DFT results

* interstitial H near the interface of monoclinic HfO2(001) on amorphous SiO2, 5.6 Å into the monoclinic HfO2 from interface 2, bonded to 1 O at charge +1, bonded to 3 Hf at charge -1: DFT (r2SCAN) (remark: one site in one model; shallow levels aren't counted; its depth differs with its charge) lowest-energy charge state with the Fermi level at the valence-band maximum of monoclinic HfO2 1 e, most stable charge state with the Fermi level at the conduction-band minimum of monoclinic HfO2 -1 e